Calculated properties

| compound | symmetry | case | method | result |
|---|---|---|---|---|
| Fe2B | I4/mcm | Ru substituting for Fe, 1 in 16 | HSE06 | DOS within ~0.4 eV of E_F 0.275 states/eV per atom; spin polarisation near the Fermi level -23.46 %; total spin moment m_s of the cell 39.95 μ_B; highest spin moment of any atom 2.942 μ_B |
| ZrY2N3 | P-3m1, trigonal | (10-10) face, slab thickness = 11.6 Å | vdW-DF3-opt2 | DOS within ~0.2 eV of E_F 0.272 states/eV per atom |